crystal & case & functional & d(Ga–O) at the TS (bond formed) [Å] & d(H–O) at the TS (bond formed) [Å] & d(H–C) at the TS (bond formed) [Å] & TS bond length of the shorter of the two O–H bonds that are cleaved [Å] & TS bond length of the longer of the two O–H bonds that are cleaved [Å] & R(Ga-C) in the transition-state geometry, bond broken [Å] \\
\hline
low-cristobalite SiO2(101) with 4.9 single silanol groups per square nanometre & reaction O-GaEt2* + H2O → O-GaEt(OH)* + C2H6 (co-reactant's ligand exchange; following O-H* + GaEt3 → O-GaEt2* + C2H6; the grafted Ga is bonded to one O and one OH of the surface), 1.63 nm² supercell & r²SCAN+rVV10 & 1.95 & 1.42 & 1.38 & 1.05 & 1.29 & 2.15 \\